Simulation summary

crystal & symmetry & case & theory & remark & result \\
\hline
BaTm2O4 & Pnma & - & r2SCAN meta-GGA & - & Tm–O nearest-neighbor distance 2.20 Å; Ba–O nearest-neighbor distance 2.69 Å \\
LiSmGe & P$\bar{6}$2m & holes & r2SCAN with spin–orbit coupling & The undoped crystal's own electrons and holes change the coefficient by 10 μV/K or more up to 10²⁰ per cm³ at 300 K, up to 10²⁰ at 600 K and up to 10²¹ at 900 K, and the second set's often at heavier doping and lower temperature too. Those values, of which some even have their sign reversed, hang on the overlap, and on giving electrons and holes the same relaxation time. r2SCAN can close a real gap. In the DFT code and without spin-orbit coupling, HSE06 gives these bands no gap & Seebeck coefficient at 600 K and a carrier concentration of 1e+18 cm⁻³ -46 uV/K; Seebeck coefficient at 600 K and a carrier concentration of 1e+19 cm⁻³ -40 uV/K; Seebeck coefficient at 600 K and a carrier concentration of 1e+20 cm⁻³ 35 uV/K; Seebeck coefficient at 600 K and a carrier concentration of 1e+21 cm⁻³ 96 uV/K \\
c-Zr$_3$N$_4$ & I$\bar{4}$3d & - & r2SCAN meta-GGA & signs depend on the cell's orientation & piezoelectric coefficient d$_{14}$ -8.6 pC/N \\
rock-salt YSb & Fm-3m & - & r2SCAN with spin–orbit coupling & The undoped crystal's own electrons and holes change the coefficient by 10 μV/K or more up to 10²¹ per cm³ at 300 K, up to 10²¹ at 600 K and up to 10²¹ at 900 K, and the second set's often at heavier doping and lower temperature too. Those values, of which some even have their sign reversed, hang on the overlap, and on giving electrons and holes the same relaxation time. r2SCAN can close a real gap. HSE06 gives these bands no gap & Seebeck coefficient at zero doping and 300 K with 1/τ(E) ∝ DOS(E) -4 uV/K; Seebeck coefficient at zero doping and 600 K with 1/τ(E) ∝ DOS(E) -7 uV/K; Seebeck coefficient at zero doping and 900 K with 1/τ(E) ∝ DOS(E) -9 uV/K \\